DFT results

AlH(iPr-amd) adsorbed on Al/Cu-terminated θ-CuAl2(101), iPr-amd: N,N'-diisopropylacetamidinate
functional: r2SCAN+rVV10//rev-vdW-DF2
remark: the same calculation in rev-vdW-DF2 missed its lab check
formation energy (against Al(s), CH4(g), NH3(g) and H2(g)): 5.54 eV

(CH3)3CNH2* dissociation to CH3C(CH2)(CH3)NH2* and H* on Ru(0001) with 1.9 preadsorbed methylcyclopentadienyl groups per nm², A = 1.59 nm²
functional: rev-vdW-DF2
remark: this method missed its lab check on clean surfaces' barriers
activation barrier from the adsorbed reactant: 0.72 eV

amorphous In-Ga oxide (In:Ga = 1:5), Ga atom (bonded to 4 O at 1.83 to 1.86 Å) (the 3rd highest in coupling of 3 such), defect-free, quenched sample 3
functional: HSE06 on r2SCAN geometries
remark: such values missed their lab check; a learned potential made the glass
quadrupole coupling C_Q of ⁷¹Ga: 8.3 MHz

product complex of the vapor-phase ligand redistribution RuOF4 + Zn(C2H5)2 → RuO(C2H5)F3 + Zn(C2H5)F, S = 0
functional: ωB97X-D3(BJ)
entropy at 298 K and 1 bar relative to the separated reactants: -172.1 J/(mol K)
F-Zn distance (shorter additional bond between the two reactants): 2.10 Å
F-Zn Mayer bond order (shorter additional bond between the two reactants): 0.23
F-Zn distance (longer additional bond between the two reactants): 2.16 Å
F-Zn Mayer bond order (longer additional bond between the two reactants): 0.20
total Hirshfeld charge on the first reactant's atoms: -0.37 e